Simulation summary

DFT-PBEsol predicts that Ba,Nb-codoped polar orthorhombic HfO2 (Pca2₁) with 6.25% Ba and 12.5% Nb on the cation sites (stress-free, one Hf26Nb4Ba2O64 SQS, monodomain, 1 = long axis, 3 = polarization direction with fluorite as the nonpolar reference) (remark: not checked against measurements) has an elastic constant C11 of 314 GPa, an elastic constant C22 of 333 GPa, an elastic constant C33 of 327 GPa, an elastic constant C23 of 114 GPa, an elastic constant C13 of 95 GPa and an elastic constant C12 of 123 GPa.
DFT-PBEsol gives the polar Pca2₁ phase of ZrO2 with 12.5 cat.% Sc and compensating vacancies on 3.12% of O sites ((111) thin film under 0% epitaxial strain, equal biaxial, one Zr28Sc4O62 SQS supercell, single-domain, Cartesian 1 along the longest lattice vector of the polar cell, 3 along +P with fluorite as the zero of polarization) (remark: not checked against measurements) an elastic constant C11 of 299 GPa, an elastic constant C22 of 372 GPa, an elastic constant C33 of 382 GPa, an elastic constant C23 of 129 GPa, an elastic constant C13 of 99 GPa and an elastic constant C12 of 133 GPa.
r2SCAN+rVV10 predicts that the polar Pca2₁ phase of Hf0.5Zr0.5O2 with 18.8 cat.% Pr and compensating vacancies on 4.69% of O sites (stress-free, one Hf13Zr13Pr6O61 SQS, monodomain, 1 = long axis, 3 = polarization direction with fluorite as the nonpolar reference) (remark: not checked against measurements; the polar phase is strongly distorted) has an elastic constant C11 of 310 GPa, an elastic constant C22 of 365 GPa, an elastic constant C33 of 362 GPa, an elastic constant C23 of 124 GPa, an elastic constant C13 of 104 GPa and an elastic constant C12 of 119 GPa.
DFT-PBEsol gives oxygen-deficient, lanthanum-doped HfO2 in the polar Pca21 structure (compensating vacancies on 1.56% of O sites, dopants on 6.25% of cation sites and filling adjacent cation layers one by one along the c axis) (0 GPa, relaxed Hf30La2O63 supercell, single domain, 1-axis on the long axis, 3-axis on the polarization vector as defined from cubic fluorite) (remark: not checked against measurements) an elastic constant C11 of 359 GPa, an elastic constant C22 of 369 GPa, an elastic constant C33 of 353 GPa, an elastic constant C23 of 123 GPa, an elastic constant C13 of 107 GPa and an elastic constant C12 of 144 GPa.